Computed values

Bis(ethylcyclopentadienyl)ruthenium adsorbed on a full inhibitor layer of butyl(dimethylamino)dimethylsilane (bound by SiMe2(nBu)(NMe2) + H* → SiC6H15* + C2H7N; 0.7 per nm²) on methylated amorphous SiO₂ with 2.8 Si-CH₃/nm² and 1.4 OH/nm² (model of SiOCH) (1.45 nm² supercell) was studied in optB88-vdW//r²SCAN+rVV10 (remark: not checked against measurements; one patch of a glass that a learned potential made; the slab may have a lower form), where its molecular ΔE_ads (negative for binding) equals -0.90 eV.

Tetraisopropoxohafnium adsorbed on clean Ru(0001) surface (1.57 nm² supercell) was studied in rev-vdW-DF2//r²SCAN+rVV10 (remark: this method missed its lab check on desorption), where its molecular ΔE_ads (negative for binding) equals -2.71 eV.